amorphous InGaZnO4, Zn atom (bonded to 4 O; 2.70 Å from the defect) at interstitial H (charge -1; as H on metal; nearest metals Zn at 1.7 Å, In at 1.9 Å, Zn at 2.7 Å, In at 2.9 Å and Ga at 3.3 Å) / HSE06 on r2SCAN geometries (remark: such values missed their lab check; a learned potential made the glass; usually not the lowest form at this charge; includes a lasting rearrangement of the glass) / quadrupole coupling C_Q of ⁶⁷Zn: -16.1 MHz